compound	system	functional	remark	result
SiHCl3* dissociation to SiCl3* + H* over the hexagonal MoSi2(10-11) surface with Si termination	-	RPBE//rev-vdW-DF2	DFT didn't follow the whole path	apparent activation energy relative to the gas-phase reactant 0.86 eV
loss of one Cl atom from adsorbed SiH2Cl2 to the Rh(111) surface, leaving SiH2Cl* and Cl*	-	r²SCAN+rVV10//rev-vdW-DF2	the same calculation in rev-vdW-DF2 missed its lab check; it probably has a faster way to split; only an estimate, as no saddle converged; the slab's lower magnetic state isn't used; a reactant or product has no intact minimum	apparent activation energy relative to the gas-phase reactant -0.60 eV
MoO2Br2* dissociation to MoO2Br* + Br* on NH/Mo(110) with 10.7 NH species/nm²	1.12 nm² cell	rev-vdW-DF2	this method missed its lab check on clean surfaces' barriers; the barrier may be far too high, as the path may not begin at the reactant's lowest pose; the saddle has no imaginary mode on a rigid slab; the layer rearranges into a higher form than its reference, and a lower one may exist	apparent activation energy relative to the gas-phase reactant -1.94 eV; ETS(covered) − ETS(clean), both relative to the gas phase 3.24 eV
reaction Ru(PhEt)(chd)* → Ru(cyclo[CH2CHCHCHCHCH])(PhEt)* + H* on Ru(0001) precovered with 3.8 NH per nm²	1.59 nm² cell, PhEt: ethylbenzene, chd: 1,3-cyclohexadiene	RPBE//rev-vdW-DF2	any barrier to entering the layer is left out	apparent activation energy relative to the gas-phase reactant 1.71 eV